DFT results

GaBrF [P-1, triclinic] by r²SCAN+rVV10 shifted to the HSE06 gap => direct absorption edge (α = 1 μm⁻¹) 4.51 eV, calculated absorption threshold measured from the band-gap energy 0.15 eV, direct absorption edge (α = 10 μm⁻¹) 4.63 eV, coefficient of direct absorption for 589 nm light 0.00 per μm, η_max of an ideal 0.5 μm thick solar cell (direct transitions only) 0.0 %
CuZnF5 [C2/c, monoclinic] by r²SCAN shifted to the HSE06 gap => direct absorption edge (α = 1 μm⁻¹) 3.16 eV, calculated absorption threshold measured from the band-gap energy 0.16 eV, direct absorption edge (α = 10 μm⁻¹) 3.50 eV, coefficient of direct absorption for 589 nm light 0.00 per μm, η_max of an ideal 0.5 μm thick solar cell (direct transitions only) 3.5 %
Rb3WO3F3 [R3, rhombohedral] by r²SCAN shifted to the HSE06 gap => direct absorption edge (α = 1 μm⁻¹) 6.28 eV, calculated absorption threshold measured from the band-gap energy 0.12 eV, direct absorption edge (α = 10 μm⁻¹) 6.36 eV, coefficient of direct absorption for 589 nm light 0.00 per μm, η_max of an ideal 0.5 μm thick solar cell (direct transitions only) 0.0 %
C13H11BrO5 [P-1, triclinic] by r²SCAN+rVV10 shifted to the HSE06 gap => direct absorption edge (α = 1 μm⁻¹) 3.37 eV, calculated absorption threshold measured from the band-gap energy 0.06 eV, direct absorption edge (α = 10 μm⁻¹) 3.41 eV, coefficient of direct absorption for 589 nm light 0.00 per μm, η_max of an ideal 0.5 μm thick solar cell (direct transitions only) 1.6 %